ZnNbTa in Cmmm
functional: DFT (r2SCAN)
intraband plasma frequency: 3.97 eV
root-mean-square Fermi velocity: 4.35 ×10⁵ m/s
ρ0 × λ: 14.6 ×10⁻¹⁶ Ω m²
ωp,min: 3.77 eV
largest intraband plasma frequency: 4.15 eV
ρλ product along the best axis: 12.3 ×10⁻¹⁶ Ω m²

MgTa5Ir6 in Immm
functional: DFT (r2SCAN)
Ta 5d projected DOS at the Fermi level (states/eV per Ta atom): 0.39
Ir 5d projected DOS at the Fermi level (states/eV per Ir atom): 0.20

Ce2TlCs3S6 in C2/m
functional: r2SCAN+rVV10
formation energy relative to the convex hull: 34 meV atom⁻¹
cohesive energy of the solid: 4.32 eV per atom
ρ: 4.75 g/cc
formation energy with SOC: -1.657 eV per atom

AuCdNaTe2 in Pccm
functional: r2SCAN+rVV10
VB1–VB2 splitting: 0.00 eV